formula & space group & case & theory & remark & result & expt. \\
\hline
trigonal BaSr2NiSi2O8 & P-3m1 & - & rigid-ion Morse (force field) & - & minimum optical phonon frequency ω_min at the Γ point (imaginary modes negative) 40.69 1/cm & - \\
hexagonal AlSb & P6_3/mmc & - & PBEsol+D3 & doubtful & average DOS within approximately ±0.2 eV of the Fermi level 0.343 states/eV per atom & - \\
tetragonal LaScP & I4/mmm & - & PET-OMAD-S (machine-learned potential) & - & incompressibility 74 GPa & - \\
hexagonal Ta3C2P & P6_3/mmc & - & HSE12s & - & average volume per atom 12.4 Å³/atom & - \\
cubic MgZrAuAg & F-43m & - & GGA-PBEsol & - & E_f -0.43 eV atom⁻¹ & - \\
trigonal CaHg2ZnS4 & P3m1 & - & r²SCAN & - & average volume per atom 25.5 Å³/atom & - \\
TiZrGe & Pmm2 & - & GGA-PBEsol & - & average DOS within approximately ±0.2 eV of the Fermi level 0.786 states/eV per atom; GH 55.01 GPa; polycrystalline Young's modulus (Hill) 144.3 GPa; direction-averaged Drude plasma frequency 3.447 eV; ν (Hill average) 0.312; longitudinal sound velocity vl (polycrystalline) 5.527 km/s & - \\
orthorhombic NbTiC2 & Pmmn & - & r²SCAN & - & density 6.386 g/cm^3; mean nearest-neighbour (NN) spacing 2.185 Å; unit-cell parameter a 3.119 Å; unit-cell parameter b 4.414 Å; lattice parameter c 6.227 Å; ⟨d⟩ from the Nb site to its 6 NNs 2.219 Å & - \\
tetragonal ordered Mg0.5Cd0.5SiP2 & I-4 & - & GGA-PBEsol & - & calculated lowest direct bandgap 1.326 eV & - \\
cubic MgInGa4S8 & F-43m & - & HSE & - & average DOS within approximately ±0.4 eV of the Fermi level 0.163 states/eV per atom; GH 17.18 GPa; polycrystalline Young's modulus (Hill) 47.96 GPa; elastic stiffness coefficient c11 83.19 GPa; elastic stiffness coefficient c12 73.66 GPa; elastic stiffness coefficient c44 37.41 GPa & - \\
Ba3Ga2WO9 & P-3m1 & on the lattice of Ba3In2WO9 & HSE & - & calculated lowest direct bandgap 3.857 eV & - \\
tetragonal Sr3Ga2O6 & I4/mmm & - & optPBE-vdW & - & harmonic mean of the directional hole effective masses 1.158 m0 & - \\
trigonal In2NP & P3m1 & under 1 GPa pressure & HSE & - & calculated energy gap 0.00 eV & - \\
cubic PbF2 & Fm-3m & - & RS-DDH & - & calculated energy gap 6.82 eV & band gap 5.0 eV (CaF2 type, approximate) \\
SrPdZnGa2 & I-4m2 & - & GAM & - & average DOS within approximately ±0.2 eV of the Fermi level 0.414 states/eV per atom & - \\
cubic Ba2TiPtO6 & Fm-3m & - & r²SCAN & doubtful & effective mass of electrons 0.39 m0 & - \\
orthorhombic CuInSn & Ima2 & - & r²SCAN & - & average DOS within approximately ±0.2 eV of the Fermi level 0.359 states/eV per atom & - \\
orthorhombic CoAl & Pmmn & - & PET-OMat-S (machine-learned potential) & - & average volume per atom 12.3 Å³/atom & - \\
tetragonal ordered Zr0.25Ti0.75Cu & P4mm & - & PET-MAD-S 1.6 (machine-learned potential) & without LO-TO splitting & highest optical phonon frequency at Γ 279 1/cm & - \\
RbCdP & P63/mmc & - & GAM & - & average volume per atom 31.6 Å³/atom & - \\
hexagonal Ti4AsInN2 & P-6m2 & - & GGA-PBEsol & - & elastic stiffness coefficient c33 302.7 GPa; elastic stiffness coefficient c44 120.9 GPa; ν (Hill average) 0.237; longitudinal sound velocity vl (polycrystalline) 6.905 km/s; transverse wave speed cT in a polycrystalline solid 4.054 km/s; Debye temperature from elastic constants 564.5 K & - \\
Ag3SeO4F & P-43m & - & SevenNet-0 (machine-learned potential) & - & average volume per atom 15.8 Å³/atom & - \\
triclinic Cd2Zn4SeS5 & P1 & - & Stillinger-Weber (force field) & - & average volume per atom 22.0 Å³/atom & - \\
Pd2AuZn3 & P4/mmm & +1% biaxial strain in the (001) plane & r²SCAN & - & unit-cell parameter a 2.980 Å; lattice parameter c 9.852 Å; density 11.50 g/cm^3; mean nearest-neighbour (NN) spacing 2.653 Å; min. Au–1NN distance 2.746 Å; largest Au–ligand distance in the first coordination shell 2.980 Å & - \\